{"compound": "Ga4As3N", "space_group": "P-43m", "system": "(100) facet, terminated by a half-occupied layer of As, with 2 Ga beneath", "method": "DFT-r2SCAN", "mean tensile surface stress (τ_11 + τ_22)/2 [N/m]": 1.1}
{"compound": "Nb2CP", "space_group": "P63/mmc", "system": "(0001) facet, terminated by a half-occupied layer of P, with Nb beneath", "method": "DFT-r2SCAN", "mean tensile surface stress (τ_11 + τ_22)/2 [N/m]": 3.9}
{"compound": "cerium cobalt silicide (CeCo2Si2)", "space_group": "I4/mmm", "system": "(103) facet, Co-terminated, with Si beneath", "method": "DFT-r2SCAN", "mean tensile surface stress (τ_11 + τ_22)/2 [N/m]": 0.0}
{"compound": "orthorhombic EuNbO3", "system": "(011) facet, terminated by a half-occupied layer of Nb, with O beneath", "method": "DFT-r2SCAN", "mean tensile surface stress (τ_11 + τ_22)/2 [N/m]": 1.2}
{"compound": "KZn(HPO4)(H2PO4)·H2O", "space_group": "P-1", "system": "(110) facet, terminated by H (out of HO), with H (out of HO), O (out of HO), K, O (out of HO) and H2PO beneath", "method": "DFT-r2SCAN", "mean tensile surface stress (τ_11 + τ_22)/2 [N/m]": 0.2}
{"compound": "lead titanium oxide (PbTi3O7)", "space_group": "P21/m", "system": "(101) facet, O-terminated, with Ti beneath", "method": "DFT-r2SCAN", "mean tensile surface stress (τ_11 + τ_22)/2 [N/m]": 2.2}
{"compound": "yttrium bismuth tungsten oxide (Y2BiWO8)", "space_group": "Cmmm", "system": "(010) facet, terminated by 2 O, with Y2BiWO4 beneath", "method": "DFT-r2SCAN", "mean tensile surface stress (τ_11 + τ_22)/2 [N/m]": 1.0}
{"compound": "Pt-Sn compound PtSn4", "space_group": "Ccce", "system": "(001) facet, terminated by 2 Sn, with Pt beneath", "method": "DFT-r2SCAN", "mean tensile surface stress (τ_11 + τ_22)/2 [N/m]": 0.1}
{"compound": "alpha-copper(II) iodate", "system": "(001) facet, I-terminated, with O and O beneath", "method": "DFT-r2SCAN", "mean tensile surface stress (τ_11 + τ_22)/2 [N/m]": 1.0}
{"compound": "yttrium scandium antimonide (YScSb)", "space_group": "P4/nmm", "system": "(100) facet, terminated by a half-occupied layer of YScSb, with YScSb beneath", "method": "DFT-r2SCAN", "mean tensile surface stress (τ_11 + τ_22)/2 [N/m]": 1.3}
{"compound": "cubic BTO", "system": "(110) facet, terminated by a half-occupied layer of O, with BaTiO beneath", "method": "DFT-r2SCAN", "mean tensile surface stress (τ_11 + τ_22)/2 [N/m]": -1.3}
{"compound": "La7Pt3", "space_group": "P63mc", "system": "(10-10) surface, ending in La over 2 La", "method": "DFT-r2SCAN", "mean tensile surface stress (τ_11 + τ_22)/2 [N/m]": 1.0}
{"compound": "molybdenum triboride", "space_group": "R-3m", "system": "(0001) facet, terminated by a half-occupied layer of Mo, with 3 B beneath", "method": "DFT-r2SCAN", "mean tensile surface stress (τ_11 + τ_22)/2 [N/m]": -0.3}
{"compound": "niningerite (magnesium sulfide)", "system": "(210) facet, MgS-terminated, with MgS beneath", "method": "DFT-r2SCAN", "mean tensile surface stress (τ_11 + τ_22)/2 [N/m]": 0.8}
{"compound": "gamma-cobalt metavanadate", "space_group": "P-1", "system": "(010) facet, terminated by 3 O, with V beneath", "method": "r2SCAN+U", "mean tensile surface stress (τ_11 + τ_22)/2 [N/m]": -0.4}
{"compound": "yttrium aluminum silicide (YAlSi)", "space_group": "Cmcm", "system": "(010) facet, terminated by a half-occupied layer of Al, with Si beneath", "method": "DFT-r2SCAN", "mean tensile surface stress (τ_11 + τ_22)/2 [N/m]": 0.3}